Calculations on C8H10N2O3 [Cc, monoclinic] with PET-OMat-S+D3(BJ) (machine-learned potential) (remark: doubtful: it relaxed to a cell whose proportions differ from the given one's by over 8%) yield a minimum optical phonon frequency ω_min at the Γ point (imaginary modes negative) of 51.61 cm-1. Calculations on C28H20N2O4 [C2/c, monoclinic] (at 3 GPa) with PET-OMat-S+D3(BJ) (machine-learned potential) yield a minimum optical phonon frequency ω_min at the Γ point (imaginary modes negative) of 42.14 cm-1. Calculations on Gd2Si2O7 (gadolinium disilicate) [C2/m, monoclinic] with SevenNet-l3i5+D3(BJ) (machine-learned potential) yield a minimum optical phonon frequency ω_min at the Γ point (imaginary modes negative) of 73.29 cm-1. Calculations on In2GaPBi2 [I-4m2, tetragonal] with LDA yield a minimum optical phonon frequency ω_min at the Γ point (imaginary modes negative) of 27.09 cm-1. Calculations on C40 CrSi2 [P6222] (+0.5% uniaxial strain along [0001]) with r²SCAN yield a minimum optical phonon frequency ω_min at the Γ point (imaginary modes negative) of 210.4 cm-1. Calculations on In2AgCu2Pd3 [R3m, rhombohedral] with SevenNet-0 (machine-learned potential) yield a minimum optical phonon frequency ω_min at the Γ point (imaginary modes negative) of 34.79 cm-1. With PBEsol, we obtain for ScZr4TiPb4 [P4/m] a minimum optical phonon frequency ω_min at the Γ point (imaginary modes negative) of 59.15 cm-1. With PET-OMat-S (machine-learned potential), we obtain for Au2AgCo2Zn2 [C2/m] a minimum optical phonon frequency ω_min at the Γ point (imaginary modes negative) of 58.46 cm-1. With rVV10, we obtain for CS14 [R-3m] a minimum optical phonon frequency ω_min at the Γ point (imaginary modes negative) of 34.87 cm-1. Calculations on Bi4Rh3CoP4 [P1, triclinic] with MACE-MPA-0 (machine-learned potential) yield a minimum optical phonon frequency ω_min at the Γ point (imaginary modes negative) of 53.62 cm-1. With MACE-MPA-0 (machine-learned potential), we obtain for Ga6O [R-3m, rhombohedral] a minimum optical phonon frequency ω_min at the Γ point (imaginary modes negative) of 63.56 cm-1. With PET-OMat-S (machine-learned potential), we obtain for W6Ru7 [R-3m] a minimum optical phonon frequency ω_min at the Γ point (imaginary modes negative) of -66.33 cm-1. Calculations on LuLaCl2Br4 [C2, monoclinic] with SevenNet-l3i5+D3(BJ) (machine-learned potential) yield a minimum optical phonon frequency ω_min at the Γ point (imaginary modes negative) of 12.15 cm-1. Calculations on OsO2F4 [P6_1, hexagonal] with PET-OMAD-S+D3(BJ) (machine-learned potential) yield a minimum optical phonon frequency ω_min at the Γ point (imaginary modes negative) of 12.37 cm-1. With PET-OMat-S (machine-learned potential), we obtain for Ir2FeNb3Ti6 [Cmmm, orthorhombic] a minimum optical phonon frequency ω_min at the Γ point (imaginary modes negative) of 99.47 cm-1. With SevenNet-0 (machine-learned potential), we obtain for Mn7Co [R-3m] a minimum optical phonon frequency ω_min at the Γ point (imaginary modes negative) of 57.54 cm-1.